According to r²SCAN+rVV10, monolayer GaSe supported on CoSi2 (111) has a unrelaxed work of separation of 0.348 J/m², a spacing of 3.108 Å, a work function of the contact of 5.236 eV and a change of vacuum level on adding the sheet of -0.159 eV. According to r²SCAN+rVV10, monolayer PtS2 supported on Ti2CCl2 has a unrelaxed work of separation of 0.256 J/m², a spacing of 3.367 Å, a work function of the contact of 4.455 eV and a change of vacuum level on adding the sheet of 0.294 eV. According to r²SCAN+rVV10, monolayer WSSe (Se side down) supported on Nb2CS2 has a unrelaxed work of separation of 0.376 J/m², a spacing of 3.216 Å, a work function of the contact of 5.786 eV and a change of vacuum level on adding the sheet of 0.155 eV. At the r²SCAN+rVV10 level, monolayer ZrS3 supported on ZrC (100) shows a unrelaxed work of separation of 0.571 J/m², a spacing of 3.077 Å, a work function of the contact of 4.055 eV and a change of vacuum level on adding the sheet of 0.647 eV. At the r²SCAN+rVV10 level, monolayer SnS2 supported on Y (0001) (remark: the sheet didn't stay whole) shows a unrelaxed work of separation of 9.269 J/m², a spacing of 1.449 Å, a work function of the contact of 3.331 eV and a change of vacuum level on adding the sheet of 3.031 eV. At the r²SCAN+rVV10 level, monolayer BiOCl supported on HfN (100) shows a unrelaxed work of separation of 1.072 J/m², a spacing of 2.696 Å, a work function of the contact of 2.252 eV and a change of vacuum level on adding the sheet of 1.645 eV. At the r²SCAN+rVV10 level, monolayer WS2 supported on Ta (100) (remark: the sheet didn't stay whole) shows a unrelaxed work of separation of 2.431 J/m², a spacing of 2.195 Å, a work function of the contact of 3.920 eV and a change of vacuum level on adding the sheet of 0.568 eV. According to r²SCAN+rVV10, monolayer MoSSe (Se side down) supported on Ti3C2Cl2 has a unrelaxed work of separation of 0.288 J/m², a spacing of 3.374 Å, a work function of the contact of 4.535 eV and a change of vacuum level on adding the sheet of 0.848 eV.